Computed values

When In incorporated on the Sn sublattice (next to 1 Ge and 3 Sn) in trigonal Sn₅Ge₇ in No. 143 (1/15 substitution) is calculated with optB88-vdW, the N(E) within ~0.4 eV of EF is 0.147 states/eV per atom.

When SrAgSi in I-4m2 is calculated with r²SCAN, the N(E) within ~0.4 eV of EF is 0.526 states/eV per atom.

When a neutral S-site vacancy (site 4 of 5) in triclinic Pb₃Cd₃S₅Se in No. 1 (24-atom supercell, referenced to the pure elements) is calculated with r²SCAN, the energy of formation is 2.47 eV.

When the tetragonal Mg₂Zn₃S₄Se (100) surface in No. 119 (slab thickness = 5.8 Å) is calculated with PBEsol, the VBM depth below vacuum is 5.71 eV.

When monoclinic Ir₂CoGe₄ in No. 12 is calculated with PBEsol+DMFT, the largest long-lived d-shell local moment in the paramagnetic state is 0.082 μB, the largest instantaneous d-electron local moment is 1.346 μB and the m*/m_band is 1.078.

When the orthorhombic BaPdS₂ (110) surface in No. 63 (slab thickness = 11.3 Å) is calculated with SevenNet-0+D3(BJ) (machine-learned potential), the surface energy σ is 0.51 J/m^2.

We ran r²SCAN on rhombohedral La₃YNi₁₄ in No. 160 and found that its E_f is -0.27 eV atom⁻¹.

When the cubic CaYIr (110) surface in No. 216 (slab thickness = 21.4 Å) is calculated with vdW-DF-cx (remark: doubtful: it includes the strain energy of another functional's geometry), the surface energy σ is 1.19 J/m^2.

We ran PBEsol on the (100) surface of Ni7Al in I4/mmm (3.5 Å film) and found that its workfunction is 4.99 eV.

When Al incorporated on the Tl sublattice in monoclinic HCuTlSeO₅ in No. 11 (1/4 substitution) is calculated with HISS (remark: not the ground state), the calculated E_LUMO − E_HOMO is 2.159 eV, the net spin magnetization integrated over the cell is 2 μB and the highest spin moment of any atom is 0.796 μB.

When a (001) film of MgLa3Al (about 11 Å thick ({110} on the underlying tetragonal axes), with Lu for the outermost La) is calculated with r²SCAN, the workfunction is 3.52 eV.

We ran vdW-DF3-opt2 on monoclinic Pb₄Se₃Te in No. 11 (remark: doubtful: it includes the strain energy of another functional's geometry) and found that its E_f is -0.52 eV atom⁻¹.

When the orthorhombic Mn₄GaAl (100) surface in No. 65 (slab thickness = 5.8 Å) is calculated with r²SCAN, the N(E) within ~0.2 eV of EF is 0.486 states/eV per atom and the highest spin moment of any atom is 3.719 μB.

We ran r2SCAN+SOC on the tetragonal V₂WSi₂ (100) surface in No. 127 (slab thickness = 16.1 Å) (remark: doubtful: it includes the strain energy of another functional's geometry) and found that its surface energy σ is 2.51 J/m^2.

We ran MS-PBEl on Sn incorporated on the Ta sublattice in cubic TaCo₂Al in No. 225 (1/8 substitution) (remark: doubtful: it includes the strain energy of another functional's geometry) and found that its energy of substitution is 1.34 eV.

We ran HSE06 on Cl incorporated on the Te sublattice (site 1 of 3) in trigonal NbW₃S₅Te₃ in No. 156 (1/12 substitution) (remark: doubtful: the cells may differ in a second way, such as a distortion that only some of them made, so their differences needn't come from the stated change) and found that its N(E) within ~0.4 eV of EF is 0.211 states/eV per atom.

We ran MS1 on Ge incorporated on the Sn sublattice in orthorhombic Ag₂FeSnS₄ in No. 42 (1/4 substitution) and found that its net spin magnetization integrated over the cell is 0.000 μB and its highest spin moment of any atom is 3.244 μB.

We ran HSE06 on the hexagonal Fe₆SiGe₂ (101̄0) surface in No. 189 (slab thickness = 22.3 Å) and found that its calculated energy band gap is 0.00 eV.

When orthorhombic Sc₄MnCu₃ in No. 47 is calculated with r²SCAN, the magnetic moment per atom is 0.46 μ_B/atom.

We ran PBEsol+SOC on tetragonal CePd₂Si₂ in No. 139 and found that its N(E) within ~0.2 eV of EF is 1.329 states/eV per atom, its highest spin moment of any atom is 0.182 μB and its maximum absolute local orbital moment is 0.150 μB. Experiment gives it an ordered moment of 0.62 μB (ThCr2Si2 type, for Ce, neutron diffraction).

When the trigonal IrAg₂CuAl₄ (112̄0) surface in No. 156 (slab thickness = 4.2 Å) is calculated with r²SCAN, the workfunction is 4.51 eV.

We ran HSE06 on Zr substituting for Hf in Hf4CuSi in P4/mcc (1 in 16) and found that its energy of substitution is -0.08 eV.

We ran HSE06 on Ti incorporated on the Zr sublattice (site 4 of 4) in trigonal Zr₅Te₆ in No. 164 (1/15 substitution) and found that its N(E) within ~0.4 eV of EF is 0.403 states/eV per atom.

When a sheet of ZrSnSe4 in P21/m (1 layer) is calculated with rVV10, the electron affinity χ is 5.40 eV.